Compound & Symmetry & Case & Method & Remark & Result \\
\hline
TS3 for water cleavage of the Si–N bond in SiF$_3$–NHSiH$_3$, a silicon nitride cluster model, in aqueous solution & - & 2 further explicit waters, in pure water, associative path; at this point: Si-O breaks and H transfer & B3LYP-D4/C-PCM & - & internuclear distance of the scissile Si–N bond to the leaving group 1.731 Å; imaginary frequency magnitude 65 cm⁻¹ \\
rutile TiO$_2$ with 2 Ti replaced by Sc and 1 oxygen vacancy in a supercell of 8 formula units & - & lowest-energy config. found, (110) film strained to match MoO$_2$, s.g. Cm & r2SCAN+rVV10 & not checked against measurements; for one orientation of the dopants; the film keeps a shear from its dopants' order & in-plane strain imposed via the basal lattice parameter (positive = tensile) 4.55 %; in-plane strain ε$_∥$ applied via c (> 0 for tension) -8.97 % \\
TiC & Fm$\bar{3}$m & Va$_\text{Ti}$ migration, self-diffusion, element-rich limits from the pure elements or the onset of spontaneous vacancy formation, other compounds neglected & PBEsol on r2SCAN geometries & the same calculation in r2SCAN missed its lab check; a lower path may be missing; diffusion in real samples may be far faster & activation energy of diffusion with equilibrium vacancies, Ti-rich 9.51 eV; activation energy of diffusion with equilibrium vacancies, C-rich 8.84 eV \\
CHCCCHCO/Rh(100) & - & - & rev-vdW-DF2 & - & smallest bond length between C of the adsorbate and Rh of the surface 1.98 Å; smallest bond length between O of the adsorbate and Rh of the surface 2.33 Å; r(C–H) within the adsorbate 1.10 Å; largest C-C bond length inside the adsorbate 1.45 Å; r(C–O) within the adsorbate 1.31 Å \\